| compound | symmetry | case | method | remark | result |
|---|---|---|---|---|---|
| WIr4Ag3 | I4/mmm | - | r²SCAN+rVV10 | - | N(E) within ~0.2 eV of EF 0.898 states/eV per atom |
| SrMnO₃ (strontium manganese trioxide) | R-3c, no. 167 | - | GGA-PBEsol | not the ground state | N(E) within ~0.2 eV of EF 0.197 states/eV per atom; spin polarization near the Fermi level 99.64 %; polycrystalline shear modulus in the Voigt-Reuss-Hill approximation 71.95 GPa; Young's modulus (Voigt–Reuss–Hill average) 191.2 GPa; elastic constant C11 285.8 GPa; elastic constant C12 165.4 GPa |
| C2 Hf3 Nb1 Si2 | P3m1, no. 156 | uniaxial strain ε = +1.5% along [1-100] | TM | - | N(E) within ~0.2 eV of EF 0.449 states/eV per atom |
| IrCu2Al4 | Cmmm | at 6 GPa | LDA | - | N(E) within ~0.2 eV of EF 0.239 states/eV per atom |